When Pt_{Ge} in rutile GeO2 (charge +1, spin 1/2, about D2h symmetry, nucleus: Ge with 6 O at 1.85 to 1.92 Å, 2.94 Å from the atom with the most spin, mean of 2 alike) is calculated with HSE06 (remark: the sign means little, as η is near 1), the nuclear quadrupole coupling constant C_Q of ⁷³Ge is 20.7 MHz and the η_Q is 0.90.